First-principles data

[r²SCAN+rVV10] TiN(001) on PtSi(111) (MnP structure): work of separation = 1.68 J/m², work of adhesion (at most twice the metal's surface energy) = 1.68 J/m², contact angle = 93 degrees, spacing = 1.90 Å